Calculated properties

When an O atom (neighbours Zn at 2.04 Å (which has 4 O), In at 2.15 Å (5 O), In at 2.18 Å (5 O), In at 2.18 Å (3 O); 2.98 Å from the defect) at an O vacancy holding one H (charge 0; as H on metal; the missing O was bonded to 3 In; nearest metals In at 2.1 Å, In at 2.1 Å, In at 2.2 Å, Zn at 2.9 Å and Ga at 3.5 Å) in a-InGaZnO4 cooled at a rate of 3 × 10¹² K/s is calculated with r2SCAN (remark: not checked against measurements; a learned potential made the glass; it may ionize in a larger cell; this form is never the stable one in HSE06), the ¹⁷O isotropic hfcc is -75.1 MHz, the ¹⁷O hyperfine coupling A_xx (smallest-magnitude principal value) is -66.6 MHz, the ¹⁷O hyperfine principal value (intermediate in magnitude) is -67.4 MHz and the largest-magnitude ¹⁷O A-tensor principal component is -91.3 MHz.